Relaxed structures from a DFT study of interstitial O near the interface of orthorhombic HfO2(100) on amorphous SiO2

They can include metastable forms and reference structures, such as a clean host or a free molecule. Learned potentials proposed many of the starting structures, and made any amorphous part.

A periodic cell (Hf50O175Si37, net moment 2 μB), relaxed in r2SCAN:
262
Lattice="11.2608 0 0 0.0512 11.2991 0 0 0 25.829" pbc="T T T"
O 9.624 7.964 0.006
O 11.141 10.215 0.022
O 6.685 1.066 0.138
O 2.854 6.006 0.162
O 4.915 7.63 0.212
O 9.251 1.891 0.302
O 0.322 6.751 0.326
O 7.216 8.831 0.275
O 4.828 4.121 0.43
O 2.427 10.905 0.388
Hf 2.389 1.826 0.947
Hf 9.06 4.1 0.951
Hf 1.073 4.945 0.96
Hf 3.526 9.281 1.088
Hf 11.235 8.568 1.179
Hf 4.6 5.864 1.283
Hf 6.788 10.68 1.254
Hf 10.409 0.598 1.434
Hf 5.858 2.775 1.357
Hf 8.18 7.36 1.401
O 8.738 10.683 1.745
O 4.207 1.57 1.787
O 10.854 3.661 1.839
O 6.543 6.15 1.861
O 1.835 8.402 1.889
O 7.66 3.298 2.418
O 2.005 3.37 2.438
O 5.314 10.031 2.409
O 0.937 1.067 2.451
O 9.882 7.881 2.549
O 8.852 5.565 2.565
O 4.14 7.857 2.634
O 6.449 0.998 2.718
O 3.207 5.543 2.659
O 10.982 10.172 2.662
O 0.712 6.078 2.944
O 5.28 3.95 3.047
O 7.47 8.585 3.006
O 3.01 10.641 3.022
O 9.752 1.592 3.119
Hf 4.586 0.489 3.604
Hf 0.254 2.815 3.61
Hf 7.022 5.068 3.636
Hf 2.408 7.278 3.608
Hf 9.223 9.636 3.702
Hf 7.901 1.787 4.013
Hf 3.404 4.029 4.011
Hf 10.257 6.259 4.008
Hf 5.617 8.534 3.963
Hf 1.251 10.809 3.969
O 3.459 1.923 4.465
O 10.289 4.19 4.512
O 5.778 6.466 4.459
O 1.224 8.721 4.49
O 8.029 11.022 4.513
O 0.486 1.256 5.022
O 9.516 8.053 5.045
O 5.019 10.296 5.032
O 7.254 3.531 5.054
O 2.721 5.78 5.106
O 1.656 3.505 5.215
O 8.426 5.767 5.178
O 3.899 8.028 5.225
O 10.652 10.316 5.224
O 6.126 1.276 5.303
O 4.614 4.204 5.728
O 0.148 6.482 5.73
O 6.875 8.754 5.701
O 2.42 11.009 5.726
O 9.099 1.978 5.757
Hf 2.286 1.763 6.277
Hf 9.064 4.045 6.272
Hf 4.539 6.3 6.257
Hf 0.057 8.582 6.256
Hf 6.799 10.832 6.265
Hf 10.317 0.581 6.575
Hf 1.351 5.095 6.643
Hf 8.068 7.352 6.565
Hf 3.615 9.609 6.609
Hf 5.808 2.849 6.656
O 6.383 6.091 7.049
O 10.897 3.92 7.148
O 1.905 8.464 7.109
O 8.609 10.678 7.116
O 4.101 1.682 7.205
O 0.8 1.126 7.594
O 9.859 7.921 7.642
O 7.589 3.432 7.704
O 3.144 5.609 7.674
O 5.378 10.18 7.682
O 8.773 5.626 7.796
O 4.278 7.915 7.82
O 10.99 10.16 7.77
O 1.996 3.353 7.907
O 6.501 1.136 7.958
O 9.694 1.872 8.322
O 0.753 6.182 8.349
O 7.465 8.214 8.337
O 5.241 3.9 8.438
O 3.037 10.732 8.366
Hf 0.215 2.896 8.93
Hf 6.92 5.232 8.879
Hf 2.506 7.362 8.854
Hf 9.108 9.634 8.863
Hf 4.715 0.568 8.972
Hf 1.173 10.746 9.127
Hf 10.155 6.393 9.168
Hf 7.823 2.036 9.318
Hf 3.426 3.991 9.334
Hf 5.674 8.677 9.286
O 8.94 0.346 9.607
O 1.209 8.674 9.625
O 5.636 6.534 9.664
O 7.239 10.213 9.733
O 10.262 4.315 9.811
O 3.498 1.908 9.957
O 0.508 1.203 10.096
O 2.709 5.773 10.237
O 9.494 8.118 10.257
O 10.718 10.22 10.344
O 7.213 3.741 10.422
O 8.374 5.935 10.381
O 4.823 10.413 10.445
O 3.845 8.109 10.47
O 6.202 1.377 10.571
O 1.577 3.497 10.591
O 11.241 6.523 11.009
O 4.596 4.236 11.066
O 6.737 8.738 11.132
O 2.152 10.82 11.103
O 9.056 2.253 11.21
Hf 4.446 6.356 11.413
Hf 0.142 8.605 11.435
Hf 10.034 0.448 11.536
Hf 2.146 1.531 11.484
Hf 9.014 4.253 11.489
Hf 6.558 10.873 11.69
Hf 1.238 5.249 11.831
Hf 8.249 7.473 11.875
Hf 5.891 3.041 12.122
O 6.359 6.264 12.165
Hf 3.378 9.506 12.178
O 8.425 10.957 12.207
O 1.857 8.223 12.256
O 10.825 4 12.501
O 0.31 1.5 12.604
O 3.013 5.788 12.805
O 3.463 1.012 12.911
O 9.892 8.143 12.898
O 10.917 10.329 12.899
O 8.761 5.771 13.001
O 6.047 1.236 13.104
O 4.615 7.712 13.108
O 1.906 3.314 13.239
O 5.144 10.326 13.17
O 7.441 3.772 13.25
Si 0.298 2.889 13.401
O 4.554 3.423 13.607
Si 6.073 7.17 13.554
O 7.28 8.204 13.551
O 0.803 5.885 13.741
Si 4.738 0.507 13.794
Si 10.322 9.289 13.994
O 2.723 9.904 14.076
Si 7.787 5.119 14.16
Si 2.285 6.153 14.284
Si 3.159 3.543 14.372
O 6.453 5.975 14.631
O 0.343 8.752 14.799
O 11.008 2.717 14.86
O 2.58 7.478 15.129
Si 1.928 8.968 15.1
O 9.184 9.618 15.101
O 2.884 4.921 15.16
O 4.721 0.712 15.412
O 2.817 2.381 15.456
O 8.689 4.965 15.486
O 0.378 0.315 15.945
Si 11.024 1.781 16.176
Si 4.052 1.871 16.364
O 9.5 7.355 16.404
O 4.996 3.2 16.531
O 9.466 1.588 16.569
Si 9.211 8.947 16.596
O 1.868 9.565 16.63
Si 9.398 5.774 16.71
O 10.795 5.024 17.048
Si 0.614 10.468 17.103
O 0.549 2.625 17.308
O 7.449 3.11 17.268
O 7.794 9.151 17.411
O 10.469 9.658 17.357
Si 5.997 3.619 17.731
Si 8.641 2.195 17.816
O 3.631 1.432 17.87
Si 11.048 3.81 18.107
O 6.07 5.19 18.144
O 8.615 5.59 18.096
O 0.951 11.276 18.47
O 7.989 0.979 18.642
O 9.68 3.11 18.672
Si 7.071 8.918 18.875
O 5.535 2.776 19.03
Si 7.323 5.824 18.998
O 5.452 9.052 19.148
Si 4.23 1.873 19.331
O 0.679 4.304 19.333
O 7.313 7.393 19.303
O 1.261 6.89 19.669
Si 8.419 0.114 19.933
O 7.776 9.96 19.892
Si 0.338 10.936 19.926
O 10.051 11.289 19.965
O 4.701 0.554 20.11
O 0.517 9.354 20.076
O 3.277 2.674 20.389
O 7.462 5.065 20.412
Si 1.156 5.426 20.358
O 3.064 8.727 20.381
Si 1.532 8.223 20.555
Si 4.675 8.78 20.57
O 2.623 5.113 20.928
O 0.989 0.464 21.107
O 7.996 0.927 21.238
O 5.074 4.369 21.191
O 5.171 7.426 21.315
Si 3.563 3.918 21.426
O 0.163 5.507 21.64
Si 4.684 0.181 21.691
Si 6.574 4.628 21.686
O 5.064 9.911 21.669
O 1.071 7.918 22.085
O 3.26 0.435 22.349
O 7.214 3.275 22.269
Si 7.236 1.678 22.41
Si 1.688 0.67 22.533
O 5.746 1.069 22.522
O 6.484 5.781 22.824
Si 0.438 6.6 22.811
Si 5.44 7.023 22.865
O 3.383 3.68 23.026
O 1.397 2.147 23.131
O 4.058 6.685 23.62
O 1.225 10.889 23.64
O 10.337 6.748 23.661
O 6.144 8.226 23.72
O 8.083 1.398 23.766
O 1.592 6.181 23.845
Si 2.516 2.847 24.119
Si 2.797 6.941 24.64
O 3.309 1.726 24.948
O 2.621 8.468 25.142
Si 10.128 6.415 25.249
Si 5.846 8.671 25.226
Si 1.129 11.059 25.228
Si 7.885 1.911 25.258
O 1.869 3.566 25.483
O 10.623 4.765 25.505
O 7.392 3.41 25.616
O 5.173 10.094 25.618
O 0.57 1.227 25.755
O 8.582 5.869 25.793

A periodic cell (Hf50O175Si37, charge +1, net moment 1 μB), relaxed in r2SCAN:
262
Lattice="11.2608 0 0 0.0512 11.2991 0 0 0 25.829" pbc="T T T"
O 9.635 7.984 0.004
O 11.154 10.236 0.021
O 6.701 1.084 0.139
O 2.864 6.022 0.161
O 4.925 7.653 0.211
O 9.265 1.911 0.307
O 0.329 6.767 0.324
O 7.228 8.847 0.275
O 4.841 4.133 0.429
O 2.441 10.92 0.385
Hf 2.408 1.842 0.937
Hf 9.074 4.117 0.944
Hf 1.082 4.959 0.938
Hf 3.538 9.292 1.069
Hf 11.249 8.587 1.171
Hf 6.803 10.695 1.248
Hf 4.615 5.88 1.267
Hf 10.428 0.615 1.428
Hf 5.877 2.789 1.352
Hf 8.194 7.382 1.399
O 8.755 10.699 1.749
O 4.223 1.588 1.79
O 10.868 3.686 1.84
O 6.553 6.171 1.862
O 1.85 8.418 1.885
O 7.678 3.318 2.415
O 2.025 3.392 2.437
O 5.333 10.054 2.413
O 0.953 1.09 2.453
O 9.9 7.902 2.547
O 8.864 5.586 2.57
O 4.158 7.885 2.64
O 6.468 1.017 2.719
O 3.236 5.566 2.656
O 11.006 10.191 2.664
O 0.732 6.1 2.942
O 5.3 3.965 3.05
O 7.486 8.604 3.014
O 3.026 10.668 3.034
O 9.773 1.611 3.12
Hf 4.602 0.507 3.599
Hf 0.273 2.836 3.6
Hf 7.034 5.088 3.628
Hf 2.423 7.295 3.591
Hf 9.243 9.66 3.696
Hf 7.922 1.808 4.002
Hf 3.422 4.049 3.997
Hf 10.276 6.279 3.995
Hf 5.633 8.557 3.96
Hf 1.267 10.841 3.97
O 3.486 1.944 4.478
O 10.309 4.213 4.513
O 5.801 6.491 4.471
O 1.256 8.747 4.492
O 8.051 11.042 4.519
O 0.511 1.286 5.034
O 7.274 3.551 5.046
O 9.534 8.072 5.041
O 5.045 10.32 5.047
O 2.746 5.802 5.097
O 1.678 3.53 5.214
O 8.442 5.79 5.19
O 3.921 8.055 5.245
O 10.672 10.343 5.231
O 6.15 1.294 5.309
O 4.638 4.234 5.727
O 0.184 6.51 5.715
O 6.9 8.779 5.71
O 2.444 11.026 5.742
O 9.119 2.006 5.752
Hf 4.551 6.321 6.247
Hf 0.096 8.599 6.221
Hf 2.307 1.785 6.271
Hf 9.093 4.063 6.261
Hf 6.832 10.852 6.262
Hf 10.327 0.624 6.59
Hf 5.825 2.87 6.633
Hf 1.373 5.113 6.626
Hf 8.082 7.37 6.551
Hf 3.652 9.638 6.619
O 6.394 6.162 7.075
O 1.921 8.506 7.137
O 8.649 10.712 7.124
O 4.124 1.704 7.219
O 10.921 3.982 7.153
O 0.828 1.133 7.604
O 9.885 7.912 7.615
O 7.591 3.477 7.679
O 3.155 5.63 7.668
O 5.434 10.197 7.717
O 8.773 5.654 7.811
O 4.276 7.937 7.85
O 11.037 10.158 7.772
O 2.005 3.362 7.908
O 6.534 1.169 7.959
O 0.772 6.227 8.341
O 9.729 1.878 8.353
O 5.254 3.925 8.434
O 7.494 8.343 8.356
O 3.085 10.763 8.383
Hf 2.497 7.372 8.846
Hf 9.224 9.576 8.777
Hf 0.19 2.889 8.907
Hf 6.922 5.244 8.868
Hf 4.762 0.614 8.964
Hf 1.222 10.781 9.12
Hf 10.183 6.377 9.169
Hf 7.88 2.094 9.267
Hf 3.434 4.002 9.32
Hf 5.686 8.651 9.294
O 8.64 0.203 9.675
O 5.636 6.558 9.67
O 1.239 8.711 9.695
O 10.309 4.357 9.839
O 7.693 10.464 9.912
O 3.548 1.925 9.993
O 0.553 1.207 10.113
O 2.727 5.775 10.224
O 9.551 8.105 10.238
O 10.684 10.284 10.33
O 7.236 3.748 10.405
O 8.377 5.945 10.376
O 4.947 10.414 10.413
O 3.817 8.128 10.515
O 6.261 1.377 10.599
O 1.6 3.489 10.592
O 0.07 6.581 11.016
O 9.119 2.248 11.126
O 4.621 4.249 11.062
O 6.715 8.749 11.095
O 2.227 10.839 11.061
Hf 4.455 6.342 11.428
Hf 0.073 8.663 11.416
Hf 2.159 1.558 11.483
Hf 9.008 4.268 11.493
Hf 10.036 0.466 11.588
Hf 1.224 5.209 11.806
Hf 8.16 7.495 11.835
Hf 6.629 10.856 11.762
Hf 5.911 3.021 12.084
Hf 3.502 9.56 12.062
O 6.353 6.233 12.178
O 1.878 8.351 12.36
O 8.456 11.052 12.385
O 10.818 3.972 12.493
O 0.306 1.478 12.629
O 2.974 5.805 12.772
O 9.819 8.175 12.843
O 3.436 0.932 12.936
O 10.938 10.294 12.904
O 8.755 5.775 12.98
O 6.048 1.222 13.115
O 4.613 7.683 13.127
O 1.906 3.276 13.233
O 7.469 3.749 13.215
O 5.128 10.313 13.201
Si 0.289 2.878 13.416
O 4.54 3.357 13.567
Si 6.071 7.138 13.58
O 7.27 8.174 13.578
O 0.787 5.832 13.734
Si 4.744 0.518 13.809
O 2.531 9.771 13.92
Si 10.255 9.269 13.982
Si 7.803 5.101 14.146
Si 2.267 6.097 14.274
Si 3.165 3.491 14.363
O 6.451 5.923 14.632
O 0.246 8.64 14.781
O 10.992 2.726 14.87
O 2.911 4.883 15.128
O 2.537 7.421 15.134
Si 1.815 8.861 15.076
O 9.149 9.633 15.099
O 4.706 0.687 15.426
O 2.809 2.345 15.455
O 8.713 4.952 15.463
O 0.36 0.327 15.935
Si 11.001 1.789 16.19
Si 4.043 1.856 16.381
O 9.471 7.358 16.387
O 4.979 3.19 16.518
O 1.843 9.57 16.539
O 9.447 1.586 16.581
Si 9.191 8.948 16.594
Si 9.39 5.775 16.698
O 10.792 5.038 17.05
Si 0.604 10.474 17.082
O 0.531 2.629 17.318
O 7.431 3.119 17.25
O 10.472 9.649 17.331
O 7.784 9.169 17.411
Si 5.981 3.629 17.718
Si 8.618 2.209 17.822
O 3.623 1.421 17.883
Si 11.033 3.823 18.114
O 6.049 5.201 18.125
O 8.591 5.59 18.071
O 0.99 11.242 18.452
O 7.957 1.006 18.659
O 9.659 3.13 18.668
Si 7.07 8.932 18.881
O 5.521 2.791 19.017
Si 7.305 5.832 18.982
O 5.453 9.075 19.156
Si 4.229 1.878 19.339
O 0.669 4.313 19.336
O 7.305 7.4 19.288
O 1.257 6.9 19.666
O 10.015 0.023 19.892
Si 8.429 0.125 19.927
O 7.796 9.966 19.89
Si 0.347 10.939 19.91
O 4.721 0.567 20.117
O 0.501 9.358 20.084
O 3.27 2.677 20.389
O 7.452 5.069 20.391
Si 1.155 5.436 20.357
O 3.06 8.742 20.371
Si 1.53 8.232 20.554
Si 4.67 8.793 20.573
O 2.627 5.123 20.916
O 0.992 0.468 21.095
O 5.075 4.367 21.187
O 8.04 0.914 21.257
O 5.168 7.435 21.312
Si 3.562 3.927 21.419
O 0.168 5.516 21.643
Si 4.696 0.191 21.697
Si 6.577 4.629 21.673
O 5.055 9.917 21.679
O 1.085 7.926 22.087
O 7.227 3.277 22.247
O 3.269 0.462 22.345
Si 7.259 1.681 22.406
Si 1.694 0.681 22.521
O 5.771 1.067 22.525
O 6.489 5.783 22.811
Si 0.444 6.611 22.809
Si 5.449 7.028 22.858
O 3.381 3.696 23.02
O 1.397 2.155 23.126
O 4.069 6.696 23.622
O 1.238 10.901 23.635
O 10.344 6.767 23.659
O 6.159 8.229 23.716
O 8.104 1.417 23.767
O 1.596 6.19 23.849
Si 2.518 2.858 24.107
Si 2.805 6.952 24.632
O 3.318 1.742 24.942
O 2.63 8.481 25.14
Si 10.135 6.435 25.244
Si 5.862 8.686 25.218
Si 1.144 11.076 25.22
Si 7.902 1.929 25.255
O 1.877 3.578 25.475
O 10.631 4.782 25.497
O 7.406 3.428 25.616
O 5.19 10.11 25.614
O 0.587 1.243 25.755
O 8.592 5.889 25.798

A periodic cell (Hf50O175Si37, charge -2), relaxed in r2SCAN:
262
Lattice="11.2608 0 0 0.0512 11.2991 0 0 0 25.829" pbc="T T T"
O 9.646 7.961 0.008
O 11.155 10.205 0.015
O 6.701 1.065 0.14
O 2.881 5.996 0.16
O 4.94 7.61 0.209
O 9.27 1.891 0.296
O 0.354 6.758 0.316
O 7.238 8.831 0.277
O 4.854 4.124 0.413
O 2.441 10.904 0.382
Hf 2.403 1.821 0.962
Hf 9.068 4.104 0.969
Hf 1.096 4.954 0.991
Hf 3.552 9.301 1.121
Hf 11.257 8.569 1.19
Hf 4.622 5.852 1.306
Hf 6.809 10.682 1.263
Hf 10.419 0.604 1.45
Hf 5.864 2.775 1.368
Hf 8.199 7.362 1.415
O 8.754 10.687 1.744
O 4.226 1.564 1.772
O 10.864 3.655 1.83
O 6.57 6.15 1.85
O 1.859 8.402 1.884
O 0.957 1.069 2.437
O 7.668 3.287 2.418
O 2.007 3.371 2.422
O 5.323 10.011 2.376
O 9.902 7.885 2.548
O 3.19 5.543 2.646
O 8.87 5.567 2.56
O 4.16 7.849 2.629
O 6.454 0.984 2.733
O 11.006 10.175 2.654
O 0.716 6.087 2.932
O 5.281 3.981 3.014
O 7.494 8.585 3.016
O 3.03 10.63 2.997
O 9.76 1.581 3.121
Hf 4.616 0.463 3.643
Hf 0.254 2.831 3.62
Hf 7.041 5.059 3.643
Hf 2.431 7.286 3.625
Hf 9.258 9.646 3.733
Hf 3.407 4.028 4.011
Hf 10.27 6.281 4.023
Hf 5.644 8.518 3.966
Hf 1.27 10.824 3.969
Hf 7.894 1.739 4.077
O 3.485 1.931 4.422
O 5.765 6.444 4.418
O 10.314 4.222 4.497
O 1.251 8.733 4.5
O 8.04 10.975 4.546
O 0.539 1.283 4.993
O 7.261 3.523 5.046
O 9.534 8.071 5.045
O 5.066 10.252 4.971
O 2.721 5.782 5.106
O 1.668 3.528 5.2
O 8.438 5.781 5.16
O 3.903 8.007 5.199
O 10.712 10.346 5.226
O 6.184 1.241 5.379
O 9.171 2.024 5.719
O 4.573 4.163 5.711
O 0.151 6.5 5.732
O 2.467 11.055 5.685
O 6.857 8.662 5.774
Hf 4.535 6.261 6.247
Hf 2.326 1.812 6.273
Hf 9.084 4.043 6.282
Hf 0.043 8.6 6.273
Hf 6.883 10.725 6.451
Hf 10.404 0.686 6.586
Hf 8.031 7.253 6.621
Hf 3.585 9.607 6.551
Hf 5.845 2.86 6.681
Hf 1.344 5.111 6.673
O 6.372 5.81 6.895
O 10.941 3.881 7.116
O 1.901 8.447 7.114
O 8.809 10.945 7.076
O 4.107 1.732 7.169
O 5.178 10.322 7.518
O 0.89 1.153 7.598
O 9.752 8.009 7.631
O 7.627 3.404 7.723
O 3.134 5.641 7.687
O 8.908 5.552 7.737
O 4.321 7.914 7.79
O 11.066 10.18 7.777
O 2.003 3.402 7.934
O 6.509 1.133 8.011
O 0.727 6.254 8.339
O 7.295 9.645 8.293
O 9.763 1.777 8.44
O 5.221 3.855 8.449
O 3.013 10.739 8.37
O 7.311 7.313 8.541
Hf 9.204 9.831 8.832
Hf 4.696 0.598 8.922
Hf 0.192 2.901 8.948
Hf 6.899 5.274 8.863
Hf 2.534 7.406 8.863
Hf 10.119 6.45 9.161
Hf 5.796 8.575 9.214
Hf 1.218 10.81 9.153
Hf 7.892 1.974 9.354
Hf 3.436 4.033 9.354
O 1.221 8.726 9.65
O 5.381 6.35 9.654
O 10.297 4.352 9.837
O 3.487 1.935 9.955
O 8.302 0.025 10.067
O 0.636 1.25 10.1
O 9.531 8.216 10.201
O 5.181 10.415 10.196
O 2.65 5.829 10.263
O 7.247 3.75 10.416
O 8.418 5.952 10.412
O 10.697 10.38 10.352
O 3.865 8.176 10.52
O 6.157 1.469 10.633
O 1.586 3.543 10.639
O 11.215 6.579 11.013
O 6.962 8.893 10.959
O 4.542 4.228 11.128
O 2.272 10.83 11.121
O 9.094 2.247 11.189
Hf 4.392 6.366 11.44
Hf 0.122 8.665 11.402
Hf 2.165 1.581 11.49
Hf 9.006 4.283 11.488
Hf 6.703 10.929 11.622
Hf 9.885 0.423 11.66
Hf 1.187 5.281 11.826
Hf 8.224 7.55 11.809
Hf 5.886 3.046 12.096
O 6.345 6.356 12.107
Hf 3.349 9.462 12.242
O 1.8 8.224 12.3
O 10.805 4.003 12.523
O 0.269 1.488 12.599
O 8.414 11.015 12.619
O 2.962 5.785 12.836
O 3.475 1.064 12.949
O 9.877 8.17 12.874
O 10.962 10.316 12.914
O 8.753 5.809 12.99
O 5.149 10.37 13.033
O 6.096 1.268 13.129
O 7.452 3.792 13.232
O 4.59 7.722 13.161
O 1.893 3.28 13.26
Si 0.281 2.875 13.391
Si 6.081 7.213 13.527
O 7.277 8.246 13.533
O 4.563 3.433 13.649
Si 4.78 0.524 13.745
O 0.753 5.866 13.777
Si 10.316 9.282 13.987
Si 7.786 5.146 14.126
O 2.737 9.861 14.149
Si 2.236 6.112 14.313
Si 3.154 3.513 14.377
O 6.448 5.996 14.589
O 0.317 8.745 14.836
O 11.003 2.703 14.864
Si 1.905 8.926 15.139
O 9.187 9.61 15.113
O 2.839 4.878 15.184
O 2.532 7.428 15.182
O 4.749 0.671 15.386
O 2.831 2.35 15.479
O 8.665 4.979 15.48
O 0.397 0.3 15.951
Si 11.046 1.769 16.17
Si 4.085 1.824 16.339
O 9.504 7.351 16.436
O 5.031 3.153 16.53
O 9.496 1.558 16.593
Si 9.209 8.943 16.595
Si 9.393 5.764 16.696
O 1.841 9.524 16.678
O 10.79 5.007 17.034
Si 0.6 10.458 17.115
O 0.567 2.62 17.306
O 7.482 3.087 17.285
O 7.784 9.146 17.407
O 10.445 9.668 17.384
Si 6.021 3.584 17.724
Si 8.672 2.171 17.831
O 3.677 1.388 17.861
Si 11.061 3.804 18.097
O 6.08 5.159 18.136
O 8.627 5.566 18.096
O 0.926 11.29 18.476
O 8.019 0.958 18.663
O 9.707 3.092 18.687
Si 7.074 8.903 18.868
O 5.563 2.751 19.034
Si 7.329 5.801 18.986
O 5.459 9.05 19.161
Si 4.256 1.847 19.32
O 0.688 4.316 19.32
O 7.305 7.372 19.282
O 1.292 6.89 19.675
O 7.793 9.927 19.895
Si 0.348 10.936 19.939
Si 8.426 0.084 19.953
O 10.056 11.259 20.026
O 4.723 0.538 20.12
O 0.554 9.356 20.069
O 3.3 2.657 20.373
O 7.472 5.057 20.407
Si 1.176 5.423 20.357
O 3.089 8.721 20.41
Si 1.554 8.221 20.567
Si 4.7 8.776 20.592
O 2.645 5.093 20.91
O 1.003 0.47 21.11
O 5.089 4.353 21.188
O 7.974 0.885 21.255
O 5.207 7.423 21.325
Si 3.578 3.897 21.421
O 0.19 5.505 21.641
Si 4.694 0.178 21.704
Si 6.589 4.616 21.683
O 5.092 9.91 21.687
O 1.07 7.922 22.086
O 7.238 3.262 22.25
O 3.263 0.42 22.343
Si 7.24 1.668 22.425
Si 1.695 0.673 22.544
O 5.739 1.083 22.537
O 6.507 5.765 22.821
Si 0.46 6.596 22.822
Si 5.467 7.013 22.881
O 3.393 3.665 23.016
O 1.405 2.155 23.123
O 4.082 6.672 23.615
O 1.229 10.891 23.641
O 10.358 6.739 23.664
O 6.175 8.212 23.729
O 8.091 1.394 23.772
O 1.629 6.182 23.833
Si 2.522 2.848 24.129
Si 2.827 6.941 24.653
O 3.313 1.715 24.935
O 2.654 8.47 25.131
Si 5.864 8.661 25.24
Si 1.138 11.058 25.236
Si 7.901 1.913 25.27
Si 10.15 6.413 25.262
O 1.885 3.57 25.483
O 10.643 4.771 25.516
O 7.41 3.413 25.607
O 5.19 10.087 25.603
O 0.582 1.227 25.748
O 8.599 5.871 25.791
